hexagonal VWS2Se2 [P-6m2] by PBE (remark: doubtful: it includes the strain energy of another functional's geometry) -> formation energy -0.74 eV/atom
cubic intermetallic TiNbRuAl [F-43m], P = 10 GPa by rev-vdW-DF2 -> theoretical energy gap 0.00 eV
Sn4SSeTe2 [Pm], +1.6% biaxial strain in the (001) plane by r²SCAN -> strain energy 1.981 meV/atom, avg. in-plane stress (+ = tension) 0.638 GPa
trigonal YAl4BN6 [P3m1] by rSCAN -> effective mass of electrons 0.39 mₑ
trigonal SnZr3Ge4 (tin zirconium germanide) [P3m1] by PET-MAD-S 1.6 (machine-learned potential) -> volume 26.8 Å³/atom
GeSiO4 [Fmmm], at 4 GPa by PBE -> effective mass of electrons 0.55 mₑ
trigonal Al2PAs [P3m1] by SevenNet-l3i5 (machine-learned potential) -> volume 22.0 Å³/atom
monoclinic Zr2Se3S [Cm], same cell size and shape as Sn2Se3S by r²SCAN+rVV10 -> theoretical direct band gap 0.845 eV
rhombohedral Al2NP [R-3m], +1.5% strain applied along the [1-100] axis by LDA (VWN) -> D(E) averaged from about 0.2 eV below to about 0.2 eV above EF 0.204 states/eV per atom, avg. Fermi velocity vF 8.190 10⁵ m/s
tetragonal Pb2AlTaO6 (lead aluminum tantalum oxide) [P4/mmm] by MACE-MPA-0 (machine-learned potential) -> formation energy -2.35 eV/atom
orthorhombic InGaAs2 (indium gallium arsenide) [Aem2], [001] axis strained by -1.5%, remaining dimensions unchanged by r²SCAN -> theoretical energy gap 0.48 eV; vs lab value: unstrained Ga0.5In0.5As (alloy, F-43m): band gap = 0.81 eV
face-centered cubic platinum by r²SCAN -> D(E) averaged from about 0.2 eV below to about 0.2 eV above EF 1.809 states/eV per atom, avg. Fermi velocity vF 4.201 10⁵ m/s, polarization-averaged intraband plasma energy 8.638 eV, direction-averaged ρλ 3.662 10⁻¹⁶ Ω m²; vs lab value: plasma energy = 5.1 eV
orthorhombic InAl3Sb2As2 [Amm2] by LDA -> theoretical direct band gap 0.234 eV
tetragonal Sn3Si (tin silicide) [P-4m2], [110] axis strained by +1.6%, remaining dimensions unchanged by r²SCAN -> average nearest-neighbor distance ⟨dNN⟩ 2.702 Å, smallest first-neighbour distance of silicon 2.665 Å, maximum distance from Si to its first-shell neighbors 2.665 Å
rock-salt lithium chloride [Fm-3m], biaxially strained by +1.6% in the (110) plane by PBEsol (remark: doubtful) -> hole conductivity effective mass (directional harmonic mean) 1.105 mₑ
Ti3VSi3Ge [Pm] by PBEsol -> smallest first-neighbour distance of vanadium 2.482 Å, maximum distance from V to its first-shell neighbors 3.070 Å